| Formula | Space group | Case | Functional | Remark | Result | observed |
|---|---|---|---|---|---|---|
| (001) Pt₃Sn₄ surface | C2/m, No. 12 | 16.2 Å film | GGA-PBEsol | - | electron work function 4.52 eV | - |
| (010) InGa₃PAs₃ surface | P1, No. 1 | 4.0 Å film | optPBE-vdW | - | valence band maximum below the vacuum level 5.42 eV | - |
| NbB₄ | C2/m, No. 12 | - | HSE06 | - | Debye temperature Θ_D from the average sound velocity 1018 K | - |
| Y₂InSn₂ | P4/mbm, No. 127 | neutral yttrium-on-indium antisite defect, 30-atom cell | GGA-PBEsol | - | electronic density of states near the Fermi level (within about 0.4 eV) 0.588 states/eV per atom | - |
| Sc2CF2 MXene | P-3m1 | - | HSE06 | - | volume per atom 13.3 A^3/atom | - |
| LaFe₂AlO₆ | Imm2, No. 44 | - | r²SCAN | - | magnetic moment 1.00 μ_B/atom | - |
| Mg₃PtPd | - | (001)-oriented film, about 9 Å thick ({110} on the underlying tetragonal axes), with Ag for the outermost Mg | HSE06 | - | electronic density of states near the Fermi level (within about 0.2 eV) 0.257 states/eV per atom | - |
| Ta₃Mo₂ | I4/mmm, No. 139 | vanadium substitutional on molybdenum, 1 in 10 | r²SCAN | - | electronic density of states near the Fermi level (within about 0.4 eV) 0.913 states/eV per atom | - |
| TiNb₂WCo₂ | I4mm, No. 107 | - | SevenNet-0 (machine-learned potential) | doubtful: the cell and its end members may not have kept one structure | mixing energy relative to Ti₃WCo₂ and Nb₃WCo₂ in the P4/mmm structure 3.356 meV per atom | - |
| CsAlH2 | Cmcm | - | r²SCAN | - | cell parameter a 6.084 Å; cell length b 12.90 Å; unit-cell edge length c 4.872 Å | - |
| Ni6AgS8 | R-3 | neutral S vacancy (next to 1 Ag and 3 Ni), 30-atom cell | GGA-PBEsol | - | electronic density of states near the Fermi level (within about 0.4 eV) 0.587 states/eV per atom | - |
| Mn₂CoAl | P4mm, No. 99 | rhodium substitutional on cobalt, 1 in 8 | GGA-PBEsol | doubtful | ΔE_sub -0.28 eV | - |
| NbTe2 | P-6m2 | sheet, 2 layers | r²SCAN | - | electronic density of states near the Fermi level (within about 0.2 eV) 0.950 states/eV per atom | - |
| Sc₃RhCo₂ | P4/mmm, No. 123 | - | r²SCAN | - | E_f -0.59 eV/atom | - |
| PtPdAg₁₄ | Amm2, No. 38 | - | GGA-PBEsol | - | electronic density of states near the Fermi level (within about 0.4 eV) 0.316 states/eV per atom | - |
| Pt₄S₂Se₅Te | P3m1, No. 156 | neutral missing platinum atom (site 3 of 4), 36-atom cell, from the pure elements | HSE06+D3(BJ) | doubtful: it includes the strain energy of another functional's geometry | E_f 4.60 eV | - |
| Sc₅RhGa₄ | P4/mmm, No. 123 | - | MACE-MPA-0 (machine-learned potential) | - | volume per atom 18.6 A^3/atom | - |
| orthorhombic perovskite LaMnO₃ | - | - | PBE0-1/3 | - | calculated HOMO-LUMO gap 1.322 eV; maximum local spin moment 3.619 Bohr magnetons | ordered moment 3.7 μB (for Mn) |
| Mn₃Ge | P6₃/mmc, No. 194 | indium substitutional on germanium, 25% In | GGA-PBEsol | - | electronic density of states near the Fermi level (within about 0.4 eV) 1.273 states/eV per atom; near-E_F spin polarization 39.83 %; net spin magnetization integrated over the cell 16.86 Bohr magnetons; maximum local spin moment 1.474 Bohr magnetons | - |
| MgY₄Rh₅ | P4/mmm, No. 123 | neutral missing rhodium atom (site 1 of 3), 40-atom cell | GGA-PBEsol | - | electronic density of states near the Fermi level (within about 0.4 eV) 0.466 states/eV per atom | - |
| chalcopyrite MgGeAs₂ | - | indium substitutional on germanium, 1 in 8 | vdW-DF | doubtful: it includes the strain energy of another functional's geometry | ΔE_sub 0.25 eV | - |
| MgZn2S3 | Cmc21 | (100) surface, 5.8 Å film | GGA-PBEsol | - | valence band maximum below the vacuum level 6.59 eV | - |
| Mn₂FeC₆N₆ | P-31m, No. 162 | - | r²SCAN | - | maximum local spin moment 4.436 Bohr magnetons | - |
| ScAl3N4 | Amm2 | C substituting for N (next to 4 Al), 1 in 32 | GGA-PBEsol | - | net spin magnetization integrated over the cell 1 Bohr magnetons; maximum local spin moment 0.399 Bohr magnetons | - |